Computed values

At the r2SCAN+rVV10 level, the etch step *WBr3 + *Br → WBr4(g) (the W is an adatom, and takes Br from the terrace) on W(110) whose terrace holds 3.5 Br atoms per nm² (periodic surface cell, 1.13 nm² in area) (remark: the saddle covers only part of the step; the saddle may be that of another motion) shows a W-Br distance at the transition state (a bond that the reaction forms) of 3.95 Å, a W-Br distance at the transition state (a bond that the reaction breaks, shorter of two) of 2.66 Å, a W-Br distance at the transition state (a bond that the reaction breaks, longer of two) of 3.80 Å and a lower bound on the transition state's imaginary frequency of 32 cm-1.